Simulation summary

1. YMnAu4 (P4/mmm, #123): HSE total magnetic moment per atom 0.70 μB/atom
2. BiMnSe3 (P2_1/m, #11), (0 1 0) face, film 5.5 angstroms in thickness: HISS total magnetic moment per atom 0.67 μB/atom
3. PuIn (P4/mmm, #123): HISS total magnetic moment per atom 2.81 μB/atom
4. MnAu3, (100)-cut slab, thickness ≈ 8 Å, Cu substituted for the outermost Au: WC total magnetic moment per atom 1.07 μB/atom
5. Cr2Pd3Pt5 (Pm, #6): LDA (remark: not the ground state) total magnetic moment per atom 0.00 μB/atom
6. MnCoGe (P-62m), (10-10) surface, 15.8 Å film: r²SCAN total magnetic moment per atom 1.63 μB/atom
7. FePd2Zn (P4/mmm, #123), (1 1 0) face, film 5.9 angstroms in thickness: WC total magnetic moment per atom 0.88 μB/atom
8. MgCrF6 (P312, #149), (11-20) face, film 7.2 angstroms in thickness: GGA-PBEsol total magnetic moment per atom 0.25 μB/atom
9. CrB-type manganese monoboride, (1 0 0) face, film 5.8 angstroms in thickness: HSE total magnetic moment per atom 1.67 μB/atom
10. Co2NiAl4 (R3m, #160): HSE total magnetic moment per atom 0.42 μB/atom
11. Co2Ag2Cu, (001)-cut slab, around 11 Å in thickness, indices relative to the ordered structure's axes: HSE total magnetic moment per atom 0.79 μB/atom
12. FeCo3Pd3 (Imm2, #44), (1 0 0) face, film 6.6 angstroms in thickness: LDA total magnetic moment per atom 1.34 μB/atom